Simulation summary

crystal; space group; method; average volume per atom [Å3/atom]
AlRhEr; #62; DFT-PBE; 18.9
NiSc2B6; #51; DFT-PBE; 9.2